Calculated properties

- orthorhombic K2OsCOBr5 (Pnma), (011) facet, O termination above KBr: r2SCAN+rVV10 surface energy 0.14 J/m²
- tetragonal YNiB4 (I4/mmm), (111) facet, 3 B termination above 4 B: r2SCAN surface energy 1.95 J/m²
- cubic LaMg3 (Fm-3m), (110) facet, LaMg3 termination above LaMg3: r2SCAN surface energy 0.91 J/m²
- Au2InGa (P21/m), (100) surface, ending in Ga over In: r2SCAN surface energy 0.72 J/m²